Calculated properties

Task: estimate the GGA-PBEsol result for wurtzite GaN co-doped with Zn (4.17% of cation sites) and Zr (4.17% of cation sites) (fully relaxed, single Ga44Zn2Zr2N48 SQS) (remark: not checked against measurements).
Answer: thickness-mode electromechanical coupling coefficient kt² 2.0 %

Q: What does HSE06 hybrid DFT give for wurtzite AlN co-doped with Sr (4.17% of cation sites) and Sn (4.17% of cation sites) (fully relaxed, single Al44Sr2Sn2N48 SQS) (remark: the same calculation in r2SCAN+rVV10 missed its lab check)?
A: The thickness-mode electromechanical coupling coefficient kt² is 7.1 %.

Q: What does r2SCAN meta-GGA give for wurtzite Al0.75Sc0.25N with Ca on 8.33% of the cation sites and Ti on 8.33% of the cation sites (stress-free, one quasi-random Al28Sc12Ti4Ca4N48 cell) (remark: the same calculation in r2SCAN+rVV10 missed its lab check)?
A: The thickness-mode electromechanical coupling coefficient kt² is 16.9 %.

Q: What does HSE06 hybrid DFT give for wurtzite GaN with Li on 12.5% of the cation sites and Ti on 25% of the cation sites (stress-free, one quasi-random Ga30Ti12Li6N48 cell) (remark: not checked against measurements; functionals disagree widely)?
A: The thickness-mode electromechanical coupling coefficient kt² is 2.4 %.

Q: What does r²SCAN+rVV10 give for wurtzite Al0.67Sc0.33N co-doped with Zn (2.08% of cation sites) and Si (2.08% of cation sites) (fully relaxed, single Al30Sc16SiZnN48 SQS) (remark: this method missed its lab check)?
A: The thickness-mode electromechanical coupling coefficient kt² is 20.8 %.

Task: estimate the r²SCAN+rVV10 result for wurtzite-type GaN with boron substituted on 16.7% of the cation sites ((0001)-oriented film at -2% biaxial strain, single Ga40B8N48 special quasirandom structure) (remark: not checked against measurements).
Answer: thickness-mode electromechanical coupling coefficient kt² 0.0 %

Task: estimate the DFT-LDA result for wurtzite-type AlN with indium substituted on 33.3% of the cation sites ((0001)-oriented film at +3% biaxial strain, single Al32In16N48 special quasirandom structure) (remark: the same calculation in r2SCAN+rVV10 missed its lab check).
Answer: thickness-mode electromechanical coupling coefficient kt² 12.2 %

Q: What does GGA-PBEsol give for wurtzite AlN with Y on 41.7% of the cation sites (stress-free, one quasi-random Al28Y20N48 cell) (remark: the same calculation in r2SCAN+rVV10 missed its lab check)?
A: The thickness-mode electromechanical coupling coefficient kt² is 19.5 %.

Task: estimate the r2SCAN meta-GGA result for wurtzite AlN co-doped with Ca (16.7% of cation sites) and Hf (16.7% of cation sites) ((0001)-oriented film at +1% biaxial strain, single Al32Ca8Hf8N48 special quasirandom structure) (remark: the same calculation in r2SCAN+rVV10 missed its lab check).
Answer: thickness-mode electromechanical coupling coefficient kt² 12.3 %

Q: What does r²SCAN+rVV10 give for wurtzite GaN with Sc on 16.7% of the cation sites ((0001) film at -3% biaxial strain, one quasi-random Ga40Sc8N48 cell) (remark: not checked against measurements)?
A: The thickness-mode electromechanical coupling coefficient kt² is 0.9 %.

Task: estimate the HSE06 hybrid DFT result for wurtzite-type GaN with gadolinium substituted on 16.7% of the cation sites (fully relaxed, single Ga40Gd8N48 SQS) (remark: not checked against measurements).
Answer: thickness-mode electromechanical coupling coefficient kt² 4.3 %

Q: What does GGA-PBEsol give for wurtzite GaN with Lu on 8.33% of the cation sites ((0001) film at +3% biaxial strain, one quasi-random Ga44Lu4N48 cell) (remark: not checked against measurements)?
A: The thickness-mode electromechanical coupling coefficient kt² is 7.1 %.

Task: estimate the r2SCAN meta-GGA result for wurtzite ZnO co-doped with Na (16.7% of cation sites) and Ga (16.7% of cation sites) (fully relaxed, single Zn32Na8Ga8O48 SQS) (remark: not checked against measurements).
Answer: thickness-mode electromechanical coupling coefficient kt² 8.5 %

Task: estimate the r2SCAN meta-GGA result for wurtzite ZnO with Be on 8.33% of the cation sites ((0001) film at -1% biaxial strain, one quasi-random Zn44Be4O48 cell) (remark: not checked against measurements).
Answer: thickness-mode electromechanical coupling coefficient kt² 5.4 %

Q: What does r2SCAN meta-GGA give for wurtzite Al0.67Sc0.33N with Y on 2.08% of the cation sites (stress-free, one quasi-random Al31Sc16YN48 cell) (remark: the same calculation in r2SCAN+rVV10 missed its lab check)?
A: The thickness-mode electromechanical coupling coefficient kt² is 20.0 %.

Task: estimate the r2SCAN meta-GGA result for wurtzite AlN co-doped with Mg (16.7% of cation sites) and Si (16.7% of cation sites) ((0001)-oriented film at -1% biaxial strain, single Al32Mg8Si8N48 special quasirandom structure) (remark: the same calculation in r2SCAN+rVV10 missed its lab check).
Answer: thickness-mode electromechanical coupling coefficient kt² 4.6 %

Task: estimate the GGA-PBEsol result for wurtzite-type AlN with yttrium substituted on 16.7% of the cation sites ((0001)-oriented film at -2% biaxial strain, single Al40Y8N48 special quasirandom structure) (remark: the same calculation in r2SCAN+rVV10 missed its lab check).
Answer: thickness-mode electromechanical coupling coefficient kt² 6.3 %

Task: estimate the HSE06 hybrid DFT result for wurtzite AlN with B on 16.7% of the cation sites, with the dopants confined to every second basal plane (stress-free, Al40B8N48 cell) (remark: the same calculation in r2SCAN+rVV10 missed its lab check).
Answer: thickness-mode electromechanical coupling coefficient kt² 6.8 %

Q: What does GGA-PBEsol give for wurtzite-type Ga0.75Sc0.25N with lanthanum substituted on 2.08% of the cation sites (fully relaxed, single Ga35Sc12LaN48 SQS) (remark: not checked against measurements)?
A: The thickness-mode electromechanical coupling coefficient kt² is 7.4 %.

Q: What does DFT-LDA give for wurtzite Al0.67Sc0.33N with Be on 18.8% of the cation sites and compensating vacancies on 6.25% of the N sites (fully relaxed, single Al23Sc16Be9N45 SQS) (remark: the same calculation in r2SCAN+rVV10 missed its lab check)?
A: The thickness-mode electromechanical coupling coefficient kt² is 28.4 %.

Q: What does GGA-PBEsol give for wurtzite-type Al0.67Sc0.33N with yttrium substituted on 8.33% of the cation sites (fully relaxed, single Al28Sc16Y4N48 SQS) (remark: the same calculation in r2SCAN+rVV10 missed its lab check)?
A: The thickness-mode electromechanical coupling coefficient kt² is 25.4 %.

Q: What does r²SCAN+rVV10 give for wurtzite-type Al0.83Sc0.17N with gallium substituted on 16.7% of the cation sites (fully relaxed, single Al32Sc8Ga8N48 SQS) (remark: this method missed its lab check)?
A: The thickness-mode electromechanical coupling coefficient kt² is 9.7 %.

Task: estimate the DFT-LDA result for wurtzite AlN co-doped with Be (16.7% of cation sites) and Hf (16.7% of cation sites) (fully relaxed, single Al32Be8Hf8N48 SQS) (remark: the same calculation in r2SCAN+rVV10 missed its lab check).
Answer: thickness-mode electromechanical coupling coefficient kt² 16.3 %

Q: What does r2SCAN meta-GGA give for wurtzite AlN co-doped with Sr (25% of cation sites) and Hf (25% of cation sites) (fully relaxed, single Al24Sr12Hf12N48 SQS) (remark: the same calculation in r2SCAN+rVV10 missed its lab check)?
A: The thickness-mode electromechanical coupling coefficient kt² is 11.3 %.

Task: estimate the DFT-LDA result for wurtzite AlN co-doped with Li (2.08% of cation sites) and Hf (4.17% of cation sites) (fully relaxed, single Al45Hf2LiN48 SQS) (remark: the same calculation in r2SCAN+rVV10 missed its lab check).
Answer: thickness-mode electromechanical coupling coefficient kt² 10.6 %

Task: estimate the DFT-LDA result for wurtzite-type GaN with scandium substituted on 33.3% of the cation sites ((0001)-oriented film at +3% biaxial strain, single Ga32Sc16N48 special quasirandom structure) (remark: not checked against measurements).
Answer: thickness-mode electromechanical coupling coefficient kt² 27.0 %

Task: estimate the HSE06 hybrid DFT result for wurtzite AlN co-doped with Zn (12.5% of cation sites) and W (4.17% of cation sites) (fully relaxed, single Al40Zn6W2N48 SQS) (remark: the same calculation in r2SCAN+rVV10 missed its lab check).
Answer: thickness-mode electromechanical coupling coefficient kt² 7.1 %

Q: What does GGA-PBEsol give for wurtzite AlN co-doped with Zn (8.33% of cation sites) and Zr (8.33% of cation sites) (fully relaxed, single Al40Zn4Zr4N48 SQS) (remark: the same calculation in r2SCAN+rVV10 missed its lab check)?
A: The thickness-mode electromechanical coupling coefficient kt² is 9.5 %.

Q: What does HSE06 hybrid DFT give for wurtzite AlN co-doped with Mg (16.7% of cation sites) and Si (16.7% of cation sites) (fully relaxed, single Al32Mg8Si8N48 SQS) (remark: the same calculation in r2SCAN+rVV10 missed its lab check)?
A: The thickness-mode electromechanical coupling coefficient kt² is 6.8 %.

Q: What does r²SCAN+rVV10 give for wurtzite-type GaN with gadolinium substituted on 4.17% of the cation sites (fully relaxed, single Ga46Gd2N48 SQS) (remark: not checked against measurements)?
A: The thickness-mode electromechanical coupling coefficient kt² is 2.1 %.

Task: estimate the DFT-LDA result for wurtzite GaN co-doped with Mg (16.7% of cation sites) and Hf (16.7% of cation sites) ((0001)-oriented film at -2% biaxial strain, single Ga32Mg8Hf8N48 special quasirandom structure) (remark: not checked against measurements).
Answer: thickness-mode electromechanical coupling coefficient kt² 3.8 %

Q: What does DFT-LDA give for wurtzite Ga0.75Sc0.25N with In on 8.33% of the cation sites (stress-free, one quasi-random Ga32Sc12In4N48 cell) (remark: not checked against measurements)?
A: The thickness-mode electromechanical coupling coefficient kt² is 7.7 %.